formula; symmetry; system; functional; result
BiScO₂S; I4mm; -; PBE; energy of formation -1.88 eV per atom
cadmium zinc oxide CdZn₅O₆; Cm; (010)-plane biaxial strain: -3%; CHGNet 0.3.0+D3(BJ) (machine-learned potential); "energy relative to the unstrained cell 8.973 meV/atom; mean in-plane stress, positive in tension -3.596 GPa"